| formula | symmetry | theory | remark | highest phonon wavenumber at q = 0 (without LO–TO splitting) [cm-1] |
|---|---|---|---|---|
| Ga2Al2N3As | No. 156 | PBEsol | without LO-TO splitting | 670 |